Relaxed structures from a DFT study of a Ga vacancy near the interface of pseudomorphic Al0.5Ga0.5N on GaN(0001)

They can include metastable forms and reference structures, such as a clean host or a free molecule. Learned potentials proposed many of the starting structures, and made any amorphous part.

A periodic cell (Al40Ga119N160, charge +3), relaxed in r2SCAN:
319
Lattice="12.7344 0 0 0 11.0283 0 0 0 25.6158" pbc="T T T"
N 6.406 1.846 0.397
N 0.006 1.849 0.708
N 3.171 1.846 0.667
N 9.562 1.849 0.67
N 1.593 4.593 0.667
N 4.766 4.6 0.717
N 7.976 4.594 0.67
N 11.149 4.596 0.716
N 6.367 7.349 0.668
N 9.563 7.349 0.714
N -0.001 7.353 0.671
N 3.179 7.351 0.709
N 1.591 10.113 0.723
N 4.773 10.09 0.668
N 7.962 10.094 0.718
N 11.142 10.113 0.671
Ga 11.161 0.911 1.343
Ga 1.57 6.431 1.348
Ga 7.979 6.451 1.342
Ga 12.715 9.178 1.345
Ga 4.586 0.808 1.383
Ga 8.154 0.821 1.393
Ga 1.539 0.9 1.384
Ga 0 3.689 1.358
Ga 3.172 3.719 1.378
Ga 9.565 3.681 1.351
Ga 6.384 3.89 1.395
Ga 11.155 6.432 1.354
Ga 4.773 6.462 1.358
Ga 3.133 9.156 1.384
Ga 6.402 9.162 1.375
Ga 9.585 9.168 1.353
N 1.596 0.919 3.306
N 4.778 0.919 3.258
N 7.956 0.922 3.279
N 11.142 0.919 3.289
N 0.004 3.677 3.299
N 3.18 3.675 3.301
N 6.369 3.669 3.279
N 9.553 3.676 3.294
N 1.591 6.433 3.292
N 4.777 6.432 3.297
N 7.957 6.429 3.289
N 11.146 6.435 3.299
N -0.001 9.191 3.292
N 3.186 9.192 3.306
N 6.365 9.185 3.3
N 9.552 9.192 3.297
Ga 6.373 1.839 3.938
Ga 11.148 4.601 3.949
Ga 9.556 7.35 3.948
Ga 3.17 1.85 3.964
Ga 12.728 1.844 3.955
Ga 9.567 1.85 3.957
Ga 1.582 4.602 3.959
Ga 4.765 4.601 3.959
Ga 7.98 4.6 3.957
Ga 3.18 7.343 3.957
Ga 6.371 7.341 3.958
Ga 12.733 7.354 3.952
Ga 1.582 10.104 3.96
Ga 4.779 10.09 3.963
Ga 7.964 10.094 3.958
Ga 11.145 10.109 3.952
N 0 1.837 5.893
N 3.188 1.836 5.89
N 6.365 1.836 5.869
N 9.549 1.836 5.889
N 1.593 4.595 5.896
N 4.777 4.593 5.89
N 7.957 4.593 5.89
N 11.143 4.594 5.891
N 0.001 7.352 5.893
N 3.185 7.351 5.894
N 6.367 7.352 5.894
N 9.549 7.351 5.89
N 1.592 10.109 5.895
N 4.776 10.113 5.89
N 7.958 10.111 5.889
N 11.143 10.109 5.892
Ga 1.589 0.917 6.546
Ga 4.777 0.919 6.545
Ga 7.958 0.919 6.542
Ga 11.143 0.916 6.543
Ga 3.183 3.677 6.546
Ga 6.368 3.674 6.542
Ga 9.553 3.676 6.542
Ga 12.733 3.676 6.545
Ga 1.59 6.434 6.545
Ga 4.775 6.434 6.547
Ga 7.96 6.433 6.543
Ga 11.143 6.433 6.541
Ga 3.181 9.189 6.546
Ga 6.369 9.189 6.545
Ga 9.553 9.188 6.542
Ga 12.733 9.188 6.544
N 1.592 0.918 8.489
N 4.776 0.919 8.484
N 7.955 0.919 8.484
N 11.141 0.919 8.485
N -0.001 3.675 8.489
N 3.184 3.674 8.486
N 6.365 3.672 8.484
N 9.549 3.675 8.483
N 1.592 6.433 8.487
N 4.774 6.431 8.489
N 7.957 6.431 8.485
N 11.141 6.433 8.486
N 0 9.19 8.486
N 3.184 9.19 8.489
N 6.366 9.19 8.485
N 9.548 9.19 8.486
Ga 3.184 1.838 9.132
Ga 6.365 1.836 9.135
Ga 9.551 1.838 9.128
Ga 12.732 1.837 9.132
Ga 1.592 4.595 9.13
Ga 4.774 4.592 9.133
Ga 7.959 4.594 9.128
Ga 11.141 4.594 9.13
Ga 0 7.352 9.129
Ga 3.181 7.351 9.133
Ga 6.368 7.352 9.129
Ga 9.549 7.35 9.13
Ga 1.59 10.108 9.133
Ga 4.776 10.109 9.132
Ga 7.957 10.108 9.131
Ga 11.143 10.109 9.128
N 3.186 1.837 11.079
N 6.362 1.835 11.085
N 9.55 1.837 11.075
N 12.732 1.835 11.083
N 1.594 4.595 11.078
N 4.772 4.591 11.084
N 7.958 4.595 11.075
N 11.139 4.593 11.08
N 9.547 7.35 11.08
N 0.001 7.352 11.076
N 3.18 7.351 11.084
N 6.368 7.354 11.077
N 1.589 10.107 11.085
N 4.776 10.111 11.079
N 7.954 10.107 11.082
N 11.143 10.109 11.075
Ga 1.592 0.919 11.714
Ga 4.772 0.917 11.727
Ga 7.959 0.919 11.713
Ga 11.139 0.916 11.72
Ga -0.001 3.676 11.71
Ga 3.18 3.673 11.724
Ga 6.368 3.675 11.713
Ga 9.548 3.674 11.719
Ga 1.588 6.431 11.721
Ga 4.776 6.433 11.71
Ga 7.956 6.431 11.72
Ga 11.142 6.433 11.71
Ga 3.184 9.191 11.715
Ga 6.363 9.188 11.724
Ga 9.551 9.19 11.709
Ga 12.73 9.188 11.721
N 1.623 0.938 13.669
N 4.743 0.9 13.696
N 7.987 0.937 13.667
N 11.11 0.9 13.684
N 0.029 3.694 13.662
N 3.151 3.655 13.692
N 6.397 3.692 13.667
N 9.519 3.657 13.683
N 1.559 6.415 13.686
N 7.926 6.414 13.684
N 4.805 6.45 13.662
N 11.172 6.451 13.661
N 3.215 9.209 13.67
N 6.333 9.172 13.691
N 9.581 9.207 13.661
N 12.702 9.172 13.686
Al 3.183 1.837 14.27
Ga 6.367 1.837 14.278
Al 9.552 1.839 14.26
Ga 12.731 1.839 14.272
Al 1.588 4.595 14.261
Ga 4.775 4.596 14.271
Al 7.961 4.595 14.26
Ga 11.141 4.596 14.272
Al 6.367 7.349 14.261
Ga 3.183 7.35 14.273
Ga 9.551 7.352 14.272
Al 12.732 7.352 14.261
Ga 1.589 10.108 14.273
Al 4.775 10.109 14.271
Ga 7.961 10.107 14.271
Al 11.141 10.109 14.261
N 3.152 1.817 16.182
N 9.518 1.819 16.158
N 0.026 1.855 16.236
N 1.555 4.576 16.162
N 4.803 4.614 16.236
N 7.928 4.576 16.158
N 11.169 4.612 16.235
N 6.334 7.33 16.162
N 12.699 7.333 16.161
N 3.211 7.367 16.238
N 9.579 7.369 16.235
N 1.617 10.125 16.238
N 4.742 10.093 16.183
N 7.989 10.123 16.235
N 11.107 10.09 16.161
N 6.393 1.853 16.254
Al 1.584 0.917 16.786
Ga 4.768 0.915 16.8
Al 7.972 0.916 16.781
Ga 11.132 0.914 16.793
Ga 3.173 3.683 16.786
Al 6.372 3.688 16.781
Ga 9.543 3.671 16.794
Al 12.733 3.678 16.79
Ga 1.579 6.43 16.791
Al 4.778 6.436 16.791
Ga 7.954 6.426 16.794
Al 11.143 6.434 16.79
Al 3.178 9.186 16.786
Ga 6.369 9.178 16.788
Al 9.555 9.19 16.791
Ga 12.72 9.184 16.792
N 1.612 0.935 18.692
N 8.007 0.932 18.683
N 0.03 3.695 18.692
N 6.404 3.711 18.683
N 4.809 6.452 18.695
N 11.174 6.453 18.691
N 3.207 9.201 18.692
N 9.584 9.21 18.693
N 4.744 0.901 18.84
N 11.107 0.899 18.764
N 3.146 3.67 18.76
N 9.517 3.654 18.762
N 1.554 6.417 18.762
N 7.93 6.412 18.762
N 6.344 9.16 18.762
N 12.698 9.173 18.762
Al 9.551 1.836 19.325
Ga 12.725 1.845 19.316
Al 3.135 1.861 19.272
Ga 6.433 1.875 19.266
Al 1.575 4.6 19.312
Ga 4.785 4.602 19.319
Al 7.962 4.596 19.324
Ga 11.144 4.601 19.317
Ga 3.185 7.343 19.314
Al 6.37 7.336 19.318
Ga 9.558 7.356 19.318
Al 12.722 7.352 19.314
Ga 1.587 10.108 19.312
Al 4.773 10.056 19.274
Ga 7.973 10.112 19.321
Al 11.134 10.107 19.319
N 3.131 1.831 21.219
N 9.503 1.816 21.223
N 1.551 4.578 21.217
N 7.92 4.563 21.221
N 6.334 7.323 21.223
N 12.694 7.337 21.216
N 4.744 10.068 21.221
N 11.104 10.09 21.221
Ga 4.789 0.927 21.347
N 0.028 1.856 21.294
N 6.412 1.865 21.281
N 4.806 4.607 21.294
N 11.171 4.614 21.289
N 3.215 7.371 21.293
N 9.58 7.37 21.289
N 1.623 10.129 21.293
N 7.985 10.129 21.294
Al 1.579 0.914 21.832
Ga 11.119 0.913 21.84
Ga 3.172 3.701 21.825
Ga 9.542 3.668 21.847
Al 12.729 3.681 21.841
Ga 1.571 6.437 21.825
Al 4.781 6.432 21.847
Ga 7.962 6.413 21.843
Al 11.143 6.435 21.846
Al 3.172 9.187 21.833
Ga 6.386 9.167 21.828
Ga 12.715 9.186 21.842
Al 7.957 0.922 21.898
Al 6.373 3.674 21.897
Al 9.554 9.19 21.852
N 1.62 0.934 23.745
N 11.186 6.454 23.749
N 3.205 9.213 23.746
N 8.057 0.896 23.764
N 11.104 0.897 23.812
N 0.038 3.7 23.751
N 3.129 3.707 23.807
N 9.53 3.653 23.817
N 6.405 3.78 23.759
N 1.537 6.435 23.8
N 7.956 6.399 23.814
N 4.804 6.465 23.758
N 6.367 9.127 23.808
N 9.593 9.199 23.755
N 12.702 9.182 23.815
Al 9.534 1.84 24.373
Ga 12.669 1.856 24.37
Al 1.546 4.649 24.384
Ga 4.81 4.591 24.371
Al 7.968 4.574 24.371
Ga 11.138 4.606 24.375
Ga 3.16 7.3 24.372
Al 6.407 7.284 24.379
Ga 9.569 7.351 24.37
Al 12.715 7.365 24.386
Ga 1.575 10.106 24.393
Ga 7.986 10.127 24.37
Al 11.133 10.109 24.382
Al 2.828 2.059 24.499
Al 4.79 9.689 24.499
N 6.257 1.759 24.839

A periodic cell (Al40Ga119N160, charge +4, net moment 1 μB), relaxed in r2SCAN:
319
Lattice="12.7344 0 0 0 11.0283 0 0 0 25.6158" pbc="T T T"
N 6.545 1.413 0.221
N 3.209 1.838 0.637
N 0.035 1.837 0.707
N 9.616 1.846 0.706
N 1.605 4.586 0.66
N 4.774 4.59 0.708
N 7.991 4.585 0.674
N 11.16 4.591 0.718
N 0.009 7.347 0.669
N 3.183 7.348 0.705
N 6.376 7.33 0.667
N 9.582 7.338 0.712
N 8 10.044 0.732
N 1.605 10.105 0.716
N 4.782 10.06 0.666
N 11.161 10.106 0.678
Ga 4.749 0.863 1.254
Ga 8.131 0.84 1.355
Ga 1.587 0.892 1.379
Ga 11.195 0.9 1.371
Ga 0.016 3.677 1.364
Ga 3.177 3.696 1.377
Ga 9.59 3.674 1.383
Ga 6.394 3.981 1.44
Ga 1.58 6.425 1.355
Ga 11.175 6.424 1.367
Ga 4.768 6.473 1.368
Ga 7.997 6.465 1.362
Ga 6.402 9.149 1.385
Ga 0.003 9.172 1.354
Ga 3.155 9.167 1.385
Ga 9.619 9.156 1.382
N 4.817 0.926 3.185
N 1.619 0.917 3.297
N 7.977 0.917 3.258
N 11.166 0.912 3.304
N 0.018 3.672 3.299
N 3.195 3.671 3.293
N 6.385 3.675 3.286
N 9.568 3.674 3.309
N 1.605 6.428 3.293
N 4.789 6.428 3.297
N 7.971 6.427 3.295
N 11.16 6.43 3.304
N 0.016 9.185 3.295
N 3.201 9.19 3.303
N 6.382 9.179 3.3
N 9.573 9.185 3.309
Ga 3.211 1.833 3.935
Ga 6.39 1.824 3.926
Ga 4.794 10.11 3.936
Ga 0.02 1.84 3.963
Ga 9.58 1.837 3.958
Ga 1.597 4.596 3.963
Ga 4.766 4.599 3.972
Ga 8.002 4.601 3.979
Ga 11.167 4.596 3.963
Ga 3.19 7.347 3.963
Ga 6.381 7.341 3.969
Ga 9.573 7.346 3.965
Ga 0.014 7.35 3.961
Ga 1.601 10.103 3.962
Ga 7.98 10.098 3.954
Ga 11.166 10.104 3.968
N 0.016 1.837 5.896
N 3.206 1.833 5.87
N 6.379 1.836 5.859
N 9.561 1.834 5.89
N 1.605 4.593 5.896
N 4.787 4.593 5.893
N 7.968 4.593 5.9
N 11.155 4.593 5.899
N 9.56 7.349 5.899
N 0.012 7.35 5.897
N 3.196 7.351 5.895
N 6.377 7.35 5.898
N 1.603 10.108 5.894
N 4.788 10.118 5.87
N 7.97 10.111 5.885
N 11.155 10.106 5.901
Ga 1.607 0.917 6.543
Ga 4.79 0.919 6.541
Ga 7.969 0.918 6.543
Ga 11.156 0.916 6.548
Ga 3.192 3.669 6.544
Ga 6.377 3.67 6.546
Ga 3.196 9.193 6.542
Ga 6.376 9.194 6.54
Ga 9.562 9.189 6.549
Ga 0.011 3.674 6.552
Ga 9.565 3.672 6.55
Ga 1.602 6.432 6.55
Ga 4.784 6.434 6.554
Ga 7.969 6.435 6.555
Ga 11.154 6.432 6.552
Ga 0.012 9.187 6.551
N 1.601 0.92 8.487
N 4.783 0.92 8.48
N 7.961 0.92 8.485
N 11.148 0.92 8.488
N 0.006 3.676 8.493
N 3.19 3.673 8.484
N 6.371 3.672 8.486
N 9.555 3.675 8.489
N 1.598 6.433 8.491
N 4.78 6.431 8.493
N 7.963 6.433 8.492
N 11.147 6.434 8.494
N 0.007 9.191 8.491
N 3.192 9.192 8.486
N 6.37 9.192 8.482
N 9.553 9.191 8.491
Ga 0.005 1.837 9.133
Ga 3.191 1.838 9.133
Ga 6.37 1.837 9.136
Ga 9.556 1.838 9.131
Ga 1.599 4.595 9.132
Ga 4.778 4.592 9.134
Ga 7.964 4.594 9.132
Ga 11.146 4.595 9.135
Ga 0.006 7.353 9.133
Ga 3.187 7.354 9.134
Ga 6.372 7.355 9.132
Ga 9.554 7.352 9.136
Ga 1.597 10.11 9.133
Ga 4.782 10.112 9.131
Ga 7.961 10.11 9.133
Ga 11.148 10.11 9.131
N 3.186 1.84 11.082
N 6.362 1.838 11.088
N 9.55 1.84 11.08
N 12.732 1.837 11.086
N 1.594 4.597 11.081
N 4.772 4.594 11.087
N 7.958 4.597 11.081
N 11.138 4.595 11.086
N 0.001 7.355 11.082
N 3.18 7.355 11.086
N 6.368 7.357 11.081
N 9.547 7.353 11.086
N 1.59 10.11 11.087
N 4.777 10.114 11.081
N 7.954 10.111 11.086
N 11.143 10.112 11.079
Ga 1.592 0.922 11.715
Ga 4.771 0.919 11.728
Ga 7.958 0.922 11.715
Ga 11.139 0.919 11.721
Ga -0.001 3.678 11.711
Ga 3.179 3.676 11.725
Ga 6.367 3.678 11.715
Ga 9.547 3.676 11.722
Ga 1.588 6.434 11.721
Ga 4.775 6.437 11.71
Ga 7.955 6.434 11.722
Ga 11.142 6.436 11.712
Ga 3.184 9.194 11.714
Ga 6.363 9.192 11.725
Ga 9.55 9.193 11.711
Ga 12.73 9.191 11.722
N 1.617 0.942 13.673
N 4.737 0.905 13.703
N 7.981 0.941 13.674
N 11.103 0.904 13.69
N 0.022 3.697 13.666
N 3.145 3.659 13.697
N 6.392 3.695 13.674
N 9.513 3.661 13.69
N 1.553 6.419 13.689
N 7.922 6.419 13.691
N 4.8 6.455 13.666
N 11.166 6.455 13.667
N 3.21 9.214 13.673
N 6.328 9.178 13.696
N 9.575 9.213 13.667
N 12.695 9.177 13.691
Al 3.175 1.841 14.268
Ga 6.361 1.841 14.278
Al 9.545 1.843 14.261
Ga 12.723 1.843 14.271
Al 1.581 4.6 14.259
Ga 4.768 4.601 14.268
Al 7.956 4.599 14.261
Ga 11.135 4.6 14.272
Ga 3.176 7.355 14.268
Al 6.361 7.355 14.26
Ga 9.546 7.358 14.272
Al 12.726 7.356 14.26
Ga 1.583 10.113 14.271
Al 4.769 10.113 14.27
Ga 7.955 10.112 14.272
Al 11.134 10.114 14.264
N 3.14 1.821 16.187
N 9.505 1.824 16.166
N 0.011 1.86 16.242
N 1.542 4.582 16.163
N 4.792 4.621 16.24
N 7.919 4.581 16.167
N 11.157 4.616 16.242
N 6.325 7.338 16.165
N 12.688 7.338 16.164
N 3.2 7.374 16.238
N 9.57 7.377 16.242
N 1.606 10.13 16.241
N 4.733 10.098 16.189
N 7.979 10.131 16.244
N 11.096 10.098 16.17
N 6.382 1.858 16.266
Al 1.568 0.922 16.782
Ga 4.754 0.92 16.791
Al 7.961 0.922 16.783
Ga 11.118 0.921 16.797
Ga 3.158 3.69 16.775
Al 6.36 3.696 16.777
Ga 9.534 3.672 16.794
Al 12.72 3.683 16.787
Ga 1.568 6.436 16.784
Al 4.766 6.446 16.78
Ga 7.946 6.436 16.785
Al 11.133 6.439 16.787
Al 3.165 9.192 16.781
Ga 6.361 9.185 16.785
Al 9.544 9.197 16.793
Ga 12.71 9.189 16.788
N 1.59 0.941 18.692
N 7.986 0.939 18.7
N 0.013 3.7 18.695
N 6.388 3.72 18.691
N 4.795 6.466 18.689
N 11.16 6.457 18.694
N 3.193 9.21 18.692
N 9.566 9.221 18.706
N 11.082 0.908 18.781
N 3.126 3.678 18.755
N 9.504 3.651 18.776
N 1.54 6.424 18.761
N 7.919 6.422 18.761
N 6.334 9.171 18.772
N 12.682 9.18 18.764
N 4.726 0.909 18.855
Ga 6.406 1.881 19.246
Al 9.526 1.838 19.343
Al 3.11 1.87 19.263
Ga 12.705 1.852 19.312
Al 1.556 4.609 19.304
Ga 4.756 4.618 19.287
Al 7.955 4.609 19.303
Ga 11.13 4.606 19.312
Al 6.357 7.344 19.307
Ga 3.167 7.353 19.303
Ga 9.547 7.363 19.31
Al 12.709 7.358 19.309
Ga 1.571 10.114 19.305
Al 4.757 10.06 19.27
Ga 7.957 10.12 19.324
Al 11.123 10.114 19.318
N 3.1 1.842 21.214
N 1.528 4.584 21.213
N 7.915 4.581 21.207
N 6.321 7.327 21.218
N 12.679 7.342 21.214
N 4.732 10.074 21.224
N 11.09 10.097 21.224
Ga 4.747 0.932 21.336
N 9.449 1.806 21.279
N 6.373 1.884 21.301
N 12.73 1.859 21.297
N 4.775 4.626 21.269
N 11.149 4.614 21.294
N 3.198 7.38 21.288
N 9.568 7.382 21.291
N 1.608 10.135 21.29
N 7.964 10.153 21.335
Al 1.552 0.917 21.827
Ga 11.099 0.913 21.843
Ga 3.147 3.708 21.806
Al 6.347 3.715 21.788
Ga 9.525 3.678 21.847
Al 12.711 3.684 21.839
Ga 1.557 6.442 21.819
Al 4.759 6.445 21.83
Ga 7.953 6.43 21.828
Al 11.133 6.44 21.839
Al 3.156 9.194 21.828
Ga 6.363 9.165 21.823
Al 9.547 9.198 21.84
Ga 12.706 9.189 21.839
Al 7.886 0.933 21.885
N 1.589 0.935 23.737
N 0.024 3.695 23.75
N 6.394 3.953 23.672
N 4.793 6.463 23.747
N 11.181 6.454 23.745
N 3.207 9.218 23.739
N 9.591 9.214 23.749
N 11.046 0.895 23.82
N 9.511 3.645 23.826
N 3.115 3.706 23.79
N 1.531 6.435 23.795
N 7.953 6.406 23.806
N 6.363 9.105 23.805
N 12.694 9.184 23.812
N 7.826 0.975 23.94
Ga 12.651 1.85 24.38
Ga 4.737 4.617 24.384
Al 8.012 4.615 24.399
Ga 11.146 4.609 24.387
Al 1.532 4.651 24.383
Ga 3.145 7.314 24.375
Al 6.391 7.268 24.386
Ga 9.582 7.344 24.381
Al 12.716 7.368 24.389
Ga 7.986 9.973 24.436
Ga 1.573 10.107 24.395
Al 11.141 10.109 24.401
Al 9.558 1.874 24.458
Al 2.808 2.056 24.489
Al 4.79 9.708 24.496
N 6.584 1.215 24.583

A periodic cell (Al40Ga119N160, charge +4, net moment 1 μB), relaxed in r2SCAN:
319
Lattice="12.7344 0 0 0 11.0283 0 0 0 25.6158" pbc="T T T"
N 5.909 1.888 0.238
N 7.946 4.573 0.647
N 3.098 1.837 0.689
N 9.535 1.84 0.663
N 12.71 1.841 0.708
N 1.565 4.59 0.665
N 4.733 4.605 0.709
N 11.121 4.586 0.706
N 3.163 7.337 0.71
N 6.352 7.339 0.674
N 9.535 7.326 0.704
N 12.714 7.342 0.668
N 4.744 10.049 0.703
N 1.571 10.101 0.723
N 7.937 10.081 0.71
N 11.12 10.1 0.668
Ga 6.341 3.727 1.274
Ga 12.711 9.169 1.349
Ga 4.599 0.814 1.353
Ga 8.212 0.756 1.437
Ga 1.532 0.898 1.38
Ga 11.167 0.892 1.354
Ga 3.112 3.659 1.384
Ga 9.559 3.657 1.38
Ga 12.72 3.673 1.367
Ga 1.558 6.423 1.352
Ga 11.145 6.424 1.362
Ga 4.758 6.47 1.385
Ga 7.934 6.452 1.371
Ga 9.575 9.146 1.365
Ga 3.136 9.157 1.382
Ga 6.34 9.164 1.379
N 6.351 3.634 3.198
N 1.569 0.905 3.309
N 4.756 0.903 3.257
N 7.944 0.904 3.285
N 11.12 0.906 3.29
N 3.16 3.663 3.3
N 9.534 3.663 3.296
N 12.718 3.666 3.301
N 1.573 6.421 3.292
N 4.763 6.418 3.304
N 7.938 6.411 3.293
N 11.127 6.422 3.297
N 3.164 9.174 3.311
N 6.35 9.17 3.305
N 9.533 9.175 3.296
N 12.712 9.178 3.292
Ga 6.337 1.822 3.928
Ga 4.758 4.575 3.935
Ga 7.938 4.573 3.938
Ga 3.156 1.826 3.958
Ga 9.555 1.838 3.975
Ga 12.716 1.83 3.963
Ga 1.568 4.592 3.964
Ga 11.133 4.592 3.96
Ga 3.159 7.335 3.964
Ga 6.351 7.332 3.97
Ga 9.54 7.332 3.959
Ga 12.719 7.343 3.957
Ga 1.567 10.092 3.962
Ga 4.755 10.086 3.96
Ga 7.939 10.067 3.973
Ga 11.13 10.094 3.96
N 3.173 1.825 5.888
N 6.354 1.826 5.86
N 9.535 1.827 5.896
N 12.718 1.828 5.897
N 1.579 4.585 5.898
N 4.77 4.577 5.871
N 7.937 4.578 5.872
N 11.127 4.585 5.894
N 3.172 7.338 5.898
N 6.355 7.34 5.899
N 9.535 7.34 5.893
N 12.721 7.341 5.895
N 1.578 10.098 5.898
N 4.763 10.101 5.891
N 7.945 10.1 5.896
N 11.127 10.099 5.895
Ga 1.578 0.907 6.547
Ga 4.763 0.909 6.543
Ga 7.942 0.91 6.545
Ga 3.173 3.666 6.54
Ga 6.353 3.661 6.542
Ga 9.535 3.67 6.544
Ga 1.578 6.423 6.55
Ga 4.762 6.416 6.544
Ga 7.946 6.418 6.544
Ga 11.13 6.424 6.548
Ga 3.169 9.178 6.548
Ga 12.721 9.179 6.548
Ga 11.131 0.906 6.551
Ga 12.72 3.666 6.551
Ga 6.351 9.178 6.551
Ga 9.54 9.177 6.551
N 1.584 0.913 8.49
N 4.769 0.914 8.483
N 7.946 0.913 8.486
N 11.131 0.913 8.49
N 3.177 3.669 8.482
N 6.357 3.666 8.484
N 9.538 3.67 8.485
N 12.724 3.67 8.493
N 1.583 6.426 8.49
N 4.767 6.421 8.488
N 7.949 6.421 8.485
N 11.132 6.426 8.491
N 3.176 9.183 8.491
N 6.357 9.182 8.49
N 9.539 9.182 8.492
N 12.724 9.184 8.489
Ga 3.177 1.833 9.13
Ga 6.356 1.831 9.137
Ga 9.541 1.833 9.132
Ga 12.725 1.831 9.133
Ga 1.586 4.589 9.13
Ga 4.766 4.585 9.135
Ga 7.949 4.587 9.133
Ga 11.131 4.588 9.133
Ga 3.175 7.343 9.133
Ga 6.359 7.342 9.131
Ga 9.539 7.343 9.133
Ga 12.726 7.346 9.13
Ga 1.582 10.102 9.131
Ga 4.767 10.104 9.131
Ga 7.948 10.103 9.134
Ga 11.134 10.102 9.131
N 3.183 1.837 11.081
N 6.36 1.836 11.09
N 9.545 1.837 11.083
N 12.727 1.833 11.084
N 1.592 4.592 11.08
N 4.77 4.589 11.089
N 7.953 4.592 11.083
N 11.133 4.589 11.086
N 3.179 7.347 11.086
N 6.364 7.348 11.083
N 9.54 7.346 11.086
N 12.732 7.35 11.078
N 1.585 10.105 11.083
N 4.773 10.11 11.081
N 7.951 10.107 11.086
N 11.139 10.107 11.079
Ga 1.589 0.916 11.708
Ga 4.77 0.916 11.726
Ga 7.954 0.918 11.716
Ga 11.136 0.915 11.718
Ga 3.179 3.673 11.725
Ga 6.363 3.674 11.72
Ga 9.541 3.674 11.726
Ga 12.732 3.674 11.708
Ga 1.586 6.43 11.719
Ga 4.772 6.429 11.716
Ga 7.951 6.427 11.726
Ga 11.14 6.432 11.708
Ga 3.18 9.189 11.709
Ga 6.36 9.186 11.719
Ga 9.547 9.188 11.708
Ga 12.729 9.187 11.719
N 1.624 0.938 13.664
N 4.748 0.905 13.7
N 7.985 0.941 13.678
N 11.112 0.903 13.686
N 0.032 3.696 13.663
N 3.157 3.662 13.699
N 6.397 3.696 13.683
N 9.514 3.662 13.699
N 1.561 6.418 13.687
N 4.806 6.448 13.678
N 7.926 6.412 13.7
N 11.175 6.454 13.662
N 3.215 9.211 13.664
N 6.335 9.172 13.688
N 9.581 9.21 13.664
N 12.705 9.175 13.687
Ga 0.003 1.84 14.267
Al 3.182 1.839 14.259
Ga 6.367 1.845 14.287
Al 9.554 1.839 14.258
Al 1.591 4.6 14.257
Ga 4.779 4.595 14.288
Al 7.955 4.595 14.279
Ga 11.147 4.6 14.264
Al 0.002 7.356 14.257
Ga 3.181 7.357 14.269
Al 6.367 7.356 14.261
Ga 9.555 7.355 14.265
Ga 1.593 10.112 14.271
Al 4.775 10.109 14.258
Ga 7.959 10.107 14.267
Al 11.145 10.111 14.255
N 3.151 1.822 16.164
N 9.527 1.822 16.161
N 0.037 1.86 16.236
N 1.561 4.585 16.162
N 7.919 4.577 16.204
N 11.179 4.62 16.232
N 6.336 7.345 16.166
N 12.707 7.339 16.16
N 3.213 7.379 16.24
N 9.587 7.375 16.233
N 1.626 10.132 16.241
N 4.744 10.093 16.163
N 7.991 10.126 16.238
N 11.116 10.094 16.158
N 6.399 1.868 16.283
N 4.813 4.613 16.285
Al 1.597 0.924 16.79
Ga 4.756 0.91 16.777
Al 7.981 0.917 16.772
Ga 11.149 0.915 16.78
Al 0.008 3.683 16.78
Ga 3.162 3.669 16.778
Al 6.374 3.685 16.833
Ga 9.565 3.673 16.771
Ga 1.586 6.438 16.786
Al 11.154 6.443 16.78
Al 4.778 6.457 16.779
Ga 7.958 6.454 16.776
Al 3.188 9.201 16.792
Ga 6.36 9.197 16.79
Al 9.565 9.198 16.777
Ga 12.732 9.191 16.786
N 1.638 0.948 18.701
N 8.024 0.929 18.682
N 0.042 3.702 18.687
N 9.548 3.664 18.746
N 4.809 6.489 18.69
N 11.188 6.462 18.688
N 3.226 9.227 18.706
N 9.602 9.219 18.684
N 4.734 0.896 18.761
N 11.128 0.906 18.754
N 3.134 3.655 18.763
N 1.568 6.425 18.764
N 7.939 6.45 18.754
N 6.333 9.189 18.773
N 12.712 9.18 18.76
N 6.406 3.704 18.867
Ga 6.385 1.743 19.239
Ga 4.692 4.662 19.246
Ga 0.016 1.849 19.306
Al 3.182 1.836 19.325
Al 9.576 1.843 19.291
Al 1.575 4.607 19.309
Ga 11.174 4.613 19.301
Al 8.046 4.652 19.258
Al 0.004 7.363 19.31
Ga 3.179 7.384 19.317
Al 6.371 7.371 19.312
Ga 9.583 7.377 19.304
Ga 1.599 10.123 19.315
Al 4.77 10.114 19.336
Ga 7.985 10.097 19.299
Al 11.154 10.117 19.308
Al 6.375 3.688 21.137
N 9.538 1.833 21.195
N 1.562 4.59 21.216
N 7.967 4.607 21.193
N 6.337 7.345 21.224
N 12.706 7.344 21.215
N 11.117 10.1 21.214
N 3.182 1.825 21.253
N 0.049 1.865 21.285
N 6.425 1.85 21.274
N 4.793 4.631 21.279
N 11.185 4.624 21.281
N 3.226 7.394 21.299
N 9.592 7.381 21.285
N 1.631 10.138 21.293
N 4.756 10.142 21.269
N 7.999 10.128 21.275
Al 1.602 0.923 21.841
Al 7.994 0.926 21.783
Ga 11.155 0.92 21.826
Al 0.01 3.684 21.827
Ga 3.163 3.683 21.819
Ga 9.569 3.673 21.804
Ga 1.586 6.449 21.834
Al 11.158 6.446 21.832
Al 4.784 6.454 21.826
Ga 7.963 6.456 21.813
Ga -0.001 9.196 21.839
Ga 6.371 9.203 21.843
Al 9.569 9.204 21.829
Ga 4.815 0.971 21.869
Al 3.193 9.22 21.852
N 8.209 0.82 23.665
N 1.635 0.94 23.746
N 0.034 3.691 23.735
N 4.812 6.463 23.741
N 11.181 6.456 23.743
N 9.594 9.218 23.741
N 11.127 0.905 23.803
N 3.104 3.665 23.803
N 9.54 3.653 23.787
N 1.558 6.43 23.809
N 7.927 6.427 23.795
N 6.331 9.169 23.824
N 12.702 9.179 23.811
N 3.235 9.258 23.759
N 4.833 1.002 23.993
Ga 0.005 1.842 24.376
Al 3.081 1.88 24.438
Al 9.604 1.853 24.39
Al 1.526 4.621 24.39
Ga 11.204 4.613 24.377
Ga 3.146 7.414 24.385
Al 6.367 7.351 24.402
Ga 9.599 7.397 24.374
Al 12.729 7.368 24.388
Ga 1.581 10.118 24.393
Ga 7.962 10.072 24.381
Al 11.149 10.117 24.383
Ga 4.449 4.778 24.478
Al 8.3 4.782 24.487
Al 4.791 10.067 24.453
N 5.734 1.931 24.603
